First-principles data

Formula; System; Method; Remark; Result
N on O's site in amorphous InGaZnO4 (cooled at 3 K/ps); at an O site originally bonded to Ga at 1.88 Å, Zn at 2.02 Å, Zn at 2.10 Å, In at 2.29 Å; DD-PBE0; "a learned potential made the glass; not checked against measurements, and a related check on crystals missed; one site in one model"; "reaction energy for filling the oxygen vacancy with ½N₂ (charge state 0 → -1, Fermi level at the CBM, negative if favorable) -0.58 eV; reaction energy for filling the oxygen vacancy with ½N₂ (charge state +2 → -1, Fermi level at the CBM, negative if favorable) -0.96 eV"
F on O's site in amorphous In-Zn oxide (In:Zn = 1:1); at an O site originally bonded to Zn at 1.93 Å, Zn at 1.95 Å, In at 2.05 Å, Zn at 2.18 Å; HISS; "a learned potential made the glass; not checked against measurements; one site in one model"; "reaction energy for filling the oxygen vacancy with ½F₂ (charge state 0 → +1, Fermi level at the CBM, negative if favorable) -4.24 eV; reaction energy for filling the oxygen vacancy with ½F₂ (charge state +2 → +1, Fermi level at the CBM, negative if favorable) -4.38 eV"
Cl_O in amorphous In-Ga oxide (In:Ga = 1:2); O site, originally CN = 3 with r(O–Ga) = 1.87, 1.88, 2.04 Å; DD-PBE0; "a learned potential made the glass; not checked against measurements; one site in one model"; "reaction energy for filling the oxygen vacancy with ½Cl₂ (charge state 0 → +1, Fermi level at the CBM, negative if favorable) -1.47 eV; reaction energy for filling the oxygen vacancy with ½Cl₂ (charge state +2 → +1, Fermi level at the CBM, negative if favorable) -2.02 eV"
F_O in amorphous In-Zn oxide (In:Zn = 1:2); at an O site originally bonded to Zn at 1.95 Å, In at 2.15 Å, In at 2.23 Å, Zn at 2.46 Å, In at 2.48 Å; HSE06 (relaxed in HSE06); "a learned potential made the glass; not checked against measurements; one site in one model"; "reaction energy for filling the oxygen vacancy with ½F₂ (charge state 0 → +1, Fermi level at the CBM, negative if favorable) -4.85 eV; reaction energy for filling the oxygen vacancy with ½F₂ (charge state +2 → +1, Fermi level at the CBM, negative if favorable) -3.20 eV"
F occupying the oxygen site in amorphous 1:3:6 In-Ga-Zn oxide; oxygen position formerly bound to gallium (1.83 Å), zinc (2.04 Å) and indium (2.13 Å); DD-PBE0; "a learned potential made the glass; not checked against measurements; one site in one model"; "reaction energy for filling the oxygen vacancy with ½F₂ (charge state 0 → +1, Fermi level at the CBM, negative if favorable) -4.06 eV; reaction energy for filling the oxygen vacancy with ½F₂ (charge state +2 → +1, Fermi level at the CBM, negative if favorable) -4.84 eV"
Cl_O in a-Ga₂O₃; O site, originally CN = 3 with r(O–Ga) = 1.83, 1.91, 1.92 Å; HISS; "a learned potential made the glass; not checked against measurements; one site in one model"; "reaction energy for filling the oxygen vacancy with ½Cl₂ (charge state 0 → +1, Fermi level at the CBM, negative if favorable) -0.72 eV; reaction energy for filling the oxygen vacancy with ½Cl₂ (charge state +2 → +1, Fermi level at the CBM, negative if favorable) -2.99 eV"
F occupying the oxygen site in amorphous 1:3:2 In-Ga-Zn oxide; first shell of the O site before the defect is introduced: Ga at 1.87 Å, In at 2.07 and 2.07 Å; HISS; "a learned potential made the glass; not checked against measurements; one site in one model"; "reaction energy for filling the oxygen vacancy with ½F₂ (charge state 0 → +1, Fermi level at the CBM, negative if favorable) -3.69 eV; reaction energy for filling the oxygen vacancy with ½F₂ (charge state +2 → +1, Fermi level at the CBM, negative if favorable) -6.01 eV"
Cl on O's site in amorphous In-Ga-Zn oxide (In:Ga:Zn = 1:1:4); at an O site originally bonded to Ga at 1.85 Å, Ga at 1.85 Å, Zn at 1.92 Å; HSE06; "a learned potential made the glass; not checked against measurements; one site in one model"; "reaction energy for filling the oxygen vacancy with ½Cl₂ (charge state 0 → +1, Fermi level at the CBM, negative if favorable) -1.66 eV; reaction energy for filling the oxygen vacancy with ½Cl₂ (charge state +2 → +1, Fermi level at the CBM, negative if favorable) -1.95 eV"